CoNiO4Pd2 in P2/m, monoclinic by PBEsol => unit-cell edge length a 4.910 angstrom, unit cell dimension b 2.833 angstrom, c 6.124 angstrom, density ρ 7.980 g/cm^3, mean nearest-neighbour (NN) spacing 1.913 angstrom, β angle of the conventional unit cell 105.5 degrees